DFT results

| compound | space group | system | method | remark | result |
|---|---|---|---|---|---|
| inverse spinel NiFe2O4 | Imma | (013) surface | r2SCAN+U+rVV10 | may be polar | surface energy 1.92 J/m2 |
| (11-2) monoclinic HfTa5C4 surface | C2/m | - | r²SCAN | - | adsorption energy of H by r2SCAN -1.30 eV |
| (011) orthorhombic Cs3Y3HgCd2Se9 surface | Cmcm | - | r2SCAN+rVV10 | - | surface energy 0.48 J/m2 |
| rhombohedral Ba2BiNbO6 | R-3 | - | r²SCAN | - | net magnetic moment 0.00 μB/atom |
| triclinic CuGe12Si17P2 | P1 | spin polarization neglected | r²SCAN | - | density 3.69 g/cm³; cohesive energy 4.26 eV/atom; states at Fermi level 0.183 per eV per atom |
| Ba8Pt8CrTe7O48 | P312 | no spin | r2SCANh | - | formation energy -1.55 eV/atom |
| (0001) hexagonal TiVB4 surface | P6/mmm | - | r²SCAN | - | surface energy 3.85 J/m2 |
| orthorhombic NiCuSb2 | Pmma | - | r²SCAN | - | formation energy -0.10 eV/atom |